crystal & symmetry & case & theory & remark & result \\
\hline
wurtzite GaN with Sc on 25% of the cation sites & - & stress-free, one quasi-random Ga36Sc12N48 cell & r²SCAN+rVV10 & - & theoretical density 5.366 g/cm³; effective IR-active phonon frequency for E ⊥ c 544 cm⁻¹; effective polar phonon frequency for E ∥ c 481 cm⁻¹ \\
gaseous RhClBr & - & name: bromochlororhodium & ωB97M-V//ωB97X-D3(BJ) & a ground state's spin is unsure & change in cation energy upon geometry optimization from the neutral structure -0.18 eV \\
InGaZnO$_4$ in a low-density amorphous state at 5.24 g/cm³ & - & Zn atom (bonded to 4 O at 1.89 to 1.98 Å), sample 5, generated by quenching, no defect introduced & LAK on r²SCAN geometries & such values missed their lab check; a learned potential made the glass & ⁶⁷Zn quadrupole coupling constant (C_Q) 21.7 MHz \\
dicobalt hexacarbonyl tert-butylacetylene adsorbed on Si(100)-(2×1), with one Cl on each dimer atom & - & coverage 0.42 per nm², intact & r²SCAN+rVV10 & - & minimum nonbonded H(ads)···Cl(surf) distance 2.81 Å \\
methylated amorphous SiO$_2$ as a model for SiOCH, with 2.8 Si–CH$_3$ nm⁻² and 1.4 OH nm⁻² & - & reaction O-H* + AlMe3 → O-AlMe2* + CH4 (AlMe3 = trimethylaluminium), cell footprint 1.45 nm², gas pressure set to 10 Pa & transition-state theory on r²SCAN+rVV10 & not checked against measurements; one patch of a glass that a learned potential made; the slab may have a lower form & Arrhenius activation energy for desorption of the gaseous product at 250 °C 0.07 eV; log10 of the prefactor of desorption of the gaseous product in s⁻¹ at 250 °C 13.4; log10 of the first-order rate constant for desorption of the gaseous product in s⁻¹ at 250 °C 12.7 \\
bond scission CH$_3$OH(a) → CH$_2$OH(a) + H(a) on Ru(10$\bar{1}$5) with an ethylbenzene adlayer of 1.8 molecules/nm² & - & 1.69 nm² cell, PhEt: ethylbenzene & harmonic transition-state theory on r²SCAN+rVV10//rev-vdW-DF2 & the same calculation in rev-vdW-DF2 missed its lab check on clean surfaces' barriers; any barrier to entering the layer is left out & log10 of the reactive uptake coefficient at 300 °C, excluding site blocking by the layer -0.5 \\
gaseous Ni(CO)2(OH2)⁺ & - & doublet, cation of: aquadicarbonylnickel & ωB97X-D3(BJ) & - & maximum Hirshfeld spin on an individual carbonyl ligand 0.03; Hirshfeld spin population on the aqua ligand 0.03 \\
AuBe & P213 & r2SCAN structure & DFT (PBEsol) & - & mean Fermi velocity v$_F$ 7.26 ×10⁵ m/s \\